Simulation summary

HSE06 predicts that zinc-blende beryllium polonide has a volume of 24.9 Å³/atom. PET-MAD, Reuss's bound at 300 K (on a structure that the potential relaxed and DFT didn't) gives Cd₃GeSe₅ (C222₁) a MLIP-predicted bulk modulus (Reuss average) at 300 K of 34 GPa. r2SCAN predicts that NaVO₄H₂ (P2₁2₁2₁) has a formation enthalpy of -1.90 eV atom⁻¹. HSE06 gives ZrPbSi₂O₈ (Pmma) a calculated band gap of 2.97 eV.